Simulation summary

| crystal | system | method | remark | E$_{vac}$ − E$_{VBM}$ [eV] |
|---|---|---|---|---|
| Sb4SeTe5 | neutral Te vacancy (site 2 of 3) in a sheet, 20-atom cell | DFT-PBE | doubtful | 4.65 |